HISS + transition-state theory with r2SCAN prefactors gives interstitial H in amorphous In-Zn oxide (In:Zn = 1:2) (156-atom sample no. 2) (remark: a learned potential made the glass; the activation energy is too high, to judge by measurements; corrected for the glass's own relaxation) a log10 of the diffusion pre-exponential factor D0 in cm²/s, charge state +1, 100 to 400 °C of -0.7.
HISS + transition-state theory with r2SCAN prefactors gives H interstitial defect in a low-density amorphous InGaZnO4 network (5.53 g cm⁻³) (168-atom sample no. 3) (remark: a learned potential made the glass; the activation energy is too high, to judge by measurements) a log10 of the diffusion pre-exponential factor D0 in cm²/s, charge state +1, 100 to 400 °C of -2.7.
HSE06 + transition-state theory with r2SCAN prefactors gives interstitial hydrogen in amorphous indium gallium zinc oxide (In:Ga:Zn = 5:1:3) (168-atom sample no. 5) (remark: a learned potential made the glass; the activation energy is too high, to judge by measurements) a log10 of the diffusion pre-exponential factor D0 in cm²/s, charge state +1, 100 to 400 °C of 0.0.
HISS + transition-state theory with r2SCAN prefactors gives interstitial hydrogen in amorphous indium gallium zinc oxide (In:Ga:Zn = 1:4:1) (174-atom sample no. 3) (remark: a learned potential made the glass; the activation energy is too high, to judge by measurements) a log10 of the diffusion pre-exponential factor D0 in cm²/s, charge state +1, 100 to 400 °C of -1.3.
DD-PBE0 + transition-state theory with r2SCAN prefactors predicts that oxygen vacancy in amorphous Ga–Zn–O (Ga:Zn = 1:1) (162-atom sample no. 4) (remark: a learned potential made the glass; not checked against measurements; corrected for the glass's own relaxation) has a log10 of the diffusion pre-exponential factor D0 in cm²/s, charge state +2, 100 to 400 °C of -1.9.
r2SCAN + transition-state theory gives vacant O site in amorphous In–Ga–Zn oxide (In:Ga:Zn = 2:1:1) (171-atom sample no. 1) (remark: a learned potential made the glass; not checked against measurements; corrected for the glass's own relaxation) a log10 of the diffusion pre-exponential factor D0 in cm²/s, charge state +2, 100 to 400 °C of -1.1.
HSE06 (relaxed in HSE06) + transition-state theory with r2SCAN prefactors predicts that vacant O site in amorphous In–Ga–Zn oxide (In:Ga:Zn = 1:1:4) (156-atom sample no. 4) (remark: a learned potential made the glass; not checked against measurements; corrected for the glass's own relaxation) has a log10 of the diffusion pre-exponential factor D0 in cm²/s, charge state +2, 100 to 400 °C of -1.5.
DD-PBE0 + transition-state theory with r2SCAN prefactors predicts that vacant O site in amorphous In–Ga–Zn oxide (In:Ga:Zn = 3:1:1) (168-atom sample no. 6) (remark: a learned potential made the glass; not checked against measurements) has a log10 of the diffusion pre-exponential factor D0 in cm²/s, charge state +2, 100 to 400 °C of 0.2.